Formula, Space group, Case, Method, Remark, Result
TaN, No. 189, "I interstitial, most stable site, I takes a site of N and pushes that atom out, I next to 5 Ta and 5 N, host Ta/N displaced off the lattice sites", DFT-r2SCAN, -, QTAIM atomic charge q(I) -0.63 e; I Bader volume 20.3 Å3
"H_i defect in amorphous Ga-Sn oxide, cation ratio Ga:Sn = 1:1", -, "+1 charge state, Ga–OH–Sn hydroxyl, d(Ga–O) = 1.86 Å, d(Sn–O) = 2.09 Å, d(H···O) = 1.6 Å to the next O", DFT-r2SCAN, a learned potential made the glass; this method's wavenumbers just missed their lab check, harmonic O–H bond-stretching wavenumber 2816 cm-1; r(O–H) 1.012 angstrom; QTAIM charge of H 0.63 e